Computed values

GGA-PBE gives rhombohedral aluminium carbide [R$\bar{3}$m, no. 166] (biaxially strained by +3.6% in the (11$\bar{2}$0) plane) a lattice constant c of 26.02 Å, a density of 2.776 g/cm³, a mean distance to the nearest neighbour of 2.009 Å, a shortest distance from Al to its first shell of neighbours of 1.981 Å, a longest distance from Al to its first shell of neighbours of 2.279 Å and a strain normal to the (11-20) plane of -1.618 %. When unstrained Al4C3 (9R, R-3m) is measured, a = 3.33, c = 24.89 Å (X-ray diffraction). When unstrained Al4C3 (R-3m) is measured, the density is 2.99 g/cm³ (theoretical density). DFT-LDA predicts that half-Heusler niobium iron antimonide has a calculated smallest direct gap of 1.246 eV. GGA-PBEsol gives Hf$_2$ZrTiO$_8$ [Cmmm, no. 65] (biaxially strained by -2.4% in the (010) plane) an energy relative to the unstrained cell of 26.90 meV/atom and a mean in-plane stress, positive in tension of -15.44 GPa. PET-OMat-S (machine-learned potential) gives In$_3$Ga$_2$AlN$_6$ [P3m1, no. 156] (-3% uniaxial strain parallel to [11$\bar{2}$0]) an energy relative to the unstrained cell of 7.794 meV/atom and a uniaxial stress, positive in tension of -6.178 GPa.